{"formula": "atomic Si on the W(100) surface", "case": "1.2 Si atoms/nm², most stable site", "xc": "rev-vdW-DF2", "perpendicular height of silicon measured from the outermost atoms of the clean surface [Å]": 1.20, "d_min(Si–W) [Å]": 2.56, "Si Bader charge [e]": -0.49}